DFT results

Compound; Symmetry; System; Theory; Cell length a [Å]; Cell length b [Å]; Lattice parameter c [Å]; Mass density [g cm⁻³]; Average nearest-neighbor distance [Å]; Minimum first-shell distance around Sb [Å]
K2CuSb; Cmcm, No. 63; -2% (001) biaxial strain; DFT (r2SCAN); 10.34; 7.738; 6.364; 3.438; 2.973; 2.493